Computed values

| crystal | system | functional | highest force resisting detachment of CuO from the surface [eV/Å] | outward z-displacement of CuO at the point of maximum force [Å] | angle of departure from the surface normal as the recoiling CuO comes clear [deg] | lateral kinetic energy of CuO as it clears the surface [eV] | internal kinetic energy of CuO at the moment of escape [eV] | lattice kinetic energy as the departing CuO clears the slab [eV] |
|---|---|---|---|---|---|---|---|---|
| initially bare Cu(111), then modified (added O: 1.5 per nm²) | recoil ejection of CuO from the surface, kick along the outward normal to the group CuO as a whole with ligands that it shared with its neighbours, which has 9 Cu-Cu and 2 O-Cu bonds to the surface and whose Cu lies 1.09 Å below the highest atom, 0.66 nm² cell at 0 K, one trajectory after a recoil of 7.744 eV | r²SCAN molecular dynamics | 3.53 | 1.49 | 48 | 0.21 | 0.41 | 0.34 |